Calculated properties

r²SCAN predicts that La6Mg23Ir [Fm-3m] has a calculated energy gap of 0.00 eV.
HSE predicts that SrCd3O4 [Cmmm] has a calculated energy gap of 1.43 eV.
HSE predicts that CsCa(CO3)2 [C2/c] has a calculated energy gap of 0.00 eV.
r²SCAN gives UAm6O12 [R-3] a calculated energy gap of 0.00 eV.
HSE predicts that CsKPo2 [P-6m2] has a calculated energy gap of 0.59 eV.
r²SCAN gives ScRhCuAl [F-43m] a calculated energy gap of 0.00 eV.
HSE predicts that AgPS3 [C2/m] has a calculated energy gap of 2.34 eV.
HSE gives AcUPO2 [Cmcm] (remark: HSE06 closes the semilocal gap, though in our runs on magnetic salts it nearly always widened so narrow a gap, so its electrons may have settled in another state) a calculated energy gap of 0.00 eV.
HSE gives MoPt2GeSi2 [Pmc21] a calculated energy gap of 0.00 eV.
HSE gives C12H11N5O [P21] a calculated energy gap of 3.37 eV.
r2SCAN+rVV10 predicts that NaYTe2 [R-3m] has a calculated energy gap of 1.49 eV.
HSE predicts that Ca10V3O12(PO4)3F2 [P-6] has a calculated energy gap of 5.53 eV.
HSE gives CuNiRhO4 [Imma] a calculated energy gap of 0.00 eV.
r²SCAN predicts that ScNbCr4 [F-43m] has a calculated energy gap of 0.00 eV.
HSE predicts that LuSCl [Pmmn] has a calculated energy gap of 3.86 eV.
HSE gives Na2Ra2UO2S4 [P-1] a calculated energy gap of 2.58 eV.
HSE gives C19H16N4S [P-1] a calculated energy gap of 2.30 eV.
HSE gives CaAl2SiO6 [C2] a calculated energy gap of 6.53 eV.
r2SCAN+rVV10 predicts that CH5FO4PSc [P212121] has a calculated energy gap of 5.49 eV.
r²SCAN gives HfCrSi [P4/nmm] a calculated energy gap of 0.00 eV.
HSE predicts that CuMnGaS3 [Cm] has a calculated energy gap of 2.05 eV.
HSE gives Mn2Nb3VO12 [Pc] a calculated energy gap of 2.25 eV.
HSE predicts that indium sulfide (In2S3) [R-3c] has a calculated energy gap of 1.39 eV. When In2S3 (I41/amd) is measured, the band gap is 2.1 eV.
HSE gives Na5TlBr6 [C2/m] a calculated energy gap of 4.67 eV.